Simulation summary

- CH3N(CH2)NH2* + O* -> CH3N(CH)NH2* + OH* on Ru (0001): RPBE//rev-vdW-DF2 ETS − EIS, with the reactants adsorbed separately as the initial state 1.62 eV
- reaction of adsorbed MoO2I2 with adsorbed H to give adsorbed MoO2I and adsorbed HI on Mo(110) pre-covered with 10.7 H atoms per nm², surface cell area 1.12 nm²: optB88-vdW//rev-vdW-DF2 (remark: the same calculation in rev-vdW-DF2 missed its lab check on clean surfaces' barriers; it may split as it lands; only an estimate, as no saddle converged) ETS − EIS, with the reactants adsorbed separately as the initial state 2.37 eV